Computed values

Calculations on Li on Ga's site next to Zn on Ga's site in β-Ga2O3 (space group C2/m) (charge 0, spin 1/2, on the Ga site with 4 O at a mean 1.84 Å and the Ga site with 4 O at a mean 1.84 Å, about C1 symmetry, nucleus: Ga with 6 O at 1.94 to 2.09 Å, 1.98 Å from the atom with the most spin) with DD-PBE0 on HSE06 geometries (remark: the isotropic part lacks core polarization) yield an isotropic hyperfine parameter a(⁶⁹Ga) of -54.5 MHz and a b(⁶⁹Ga) (axial hf term, A∥ = a + 2b) of 0.47 MHz. With DD-PBE0 on HSE06 geometries, we obtain for an Os atom occupying a Ga lattice site (Os_{Ga}) in wurtzite gallium mononitride (charge +2, spin 1/2, about Cs symmetry, nucleus: Ga with 4 N at 1.91 to 2.06 Å, 3.17 Å from the atom with the most spin, mean of 2 alike) (remark: the isotropic part lacks core polarization) an isotropic hyperfine parameter a(⁶⁹Ga) of 50.7 MHz and a b(⁶⁹Ga) (axial hf term, A∥ = a + 2b) of 6.73 MHz. With HSE06, we obtain for a Mn atom occupying a Ga lattice site (Mn_{Ga}) in cubic gallium monophosphide (charge 0, spin 2, about C3v symmetry, nucleus: Ga with 4 P at 2.36 to 2.37 Å, 3.86 Å from the atom with the most spin, mean of 3 alike) (remark: the isotropic part lacks core polarization) an isotropic hyperfine parameter a(⁶⁹Ga) of 21.0 MHz and a b(⁶⁹Ga) (axial hf term, A∥ = a + 2b) of 0.70 MHz. Calculations on the Ga-Ga pair (Ga_{Zr}–Ga_{Zr}) in monoclinic zirconium oxide (charge -1, spin 1/2, about C1 symmetry, nucleus: Ga with 6 O at 1.93 to 2.07 Å, part of the defect, 1.98 Å from the atom with the most spin) with PBEsol on HSE06 geometries (remark: this charge is never the stable one; the isotropic part lacks core polarization) yield an isotropic hyperfine parameter a(⁶⁹Ga) of -69.6 MHz and a b(⁶⁹Ga) (axial hf term, A∥ = a + 2b) of -0.61 MHz. Calculations on Ga on Si's site next to Sc on Si's site in 4H-SiC (space group P63mc) (4H polytype, charge -1, spin 1/2, on the hexagonal site of Si and the quasi-cubic site of Si, about Cs symmetry, nucleus: Ga with 4 C at 1.98 to 2.00 Å, part of the defect, 2.0 Å from the atom with the most spin) with PBEsol on HSE06 geometries (remark: the isotropic part lacks core polarization) yield an isotropic hyperfine parameter a(⁶⁹Ga) of -56.4 MHz and a b(⁶⁹Ga) (axial hf term, A∥ = a + 2b) of 3.85 MHz. With PBEsol on HSE06 geometries, we obtain for Li on Zn's site next to Mg on Zn's site in InGaZnO4 (space group P2/m) (Ga and Zn ordered in rows, charge 0, spin 1/2, about C1 symmetry, nucleus: Ga with 5 O at 1.87 to 2.11 Å, 1.91 Å from the atom with the most spin) (remark: the isotropic part lacks core polarization) an isotropic hyperfine parameter a(⁶⁹Ga) of -68.5 MHz and a b(⁶⁹Ga) (axial hf term, A∥ = a + 2b) of -0.93 MHz.